First-principles data

TaWNi2B2 in P21/m, monoclinic / r2SCAN / density: 13.26 g/cm³ / energy above competing phases: 14 meV/atom / cohesive energy: 6.79 eV/atom / states at Fermi level: 0.50 per eV per atom
CuCd3AlTe5 in C2221, orthorhombic / r²SCAN+rVV10 / density: 5.64 g/cm³ / energy above competing phases: 14 meV/atom / cohesive energy: 2.89 eV/atom
VGaSi in Cmcm / r²SCAN+D4 / density: 6.15 g/cm³ / energy above competing phases: 87 meV/atom / states at Fermi level: 0.34 per eV per atom
B2 ScCu in Pm-3m, cubic / r²SCAN+rVV10 / density: 5.37 g/cm³ / energy above competing phases: -36 meV/atom / cohesive energy: 4.44 eV/atom / states at Fermi level: 0.61 per eV per atom
Nb2Ni in P42/mnm, tetragonal / r2SCAN / density: 8.76 g/cm³ / energy above competing phases: 50 meV/atom / cohesive energy: 5.96 eV/atom / states at Fermi level: 0.89 per eV per atom
Re2PS4I2 in P-1, triclinic / vdW-DF-cx / density: 5.36 g/cm³ / energy above competing phases: 32 meV/atom
rocksalt InN / r2SCAN / density: 8.48 g/cm³ / energy above competing phases: 169 meV/atom / cohesive energy: 3.52 eV/atom [experiment: InN (wurtzite, P63mc): density = 6.88 g/cm³ (300 K), cohesive energy = 3.99 eV per atom]
Ce3Be3Al2O12 in Ia-3d, cubic / r2SCAN / density: 5.61 g/cm³ / energy above competing phases: 113 meV/atom / cohesive energy: 6.52 eV/atom
LaAlN2 in Pna21, orthorhombic / r2SCAN / density: 5.35 g/cm³ / cohesive energy: 5.75 eV/atom
GeBr2 in R-3m, rhombohedral / r2SCAN / density: 4.16 g/cm³ / cohesive energy: 2.73 eV/atom
Ac4InTe3 in Pm-3m / r²SCAN+rVV10 / density: 7.69 g/cm³ / energy above competing phases: -5 meV/atom / cohesive energy: 4.68 eV/atom / states at Fermi level: 0.27 per eV per atom
Ba2HgSbO6 in Fm-3m, cubic / r2SCAN / density: 7.72 g/cm³ / energy above competing phases: 74 meV/atom / cohesive energy: 4.30 eV/atom / states at Fermi level: 0.28 per eV per atom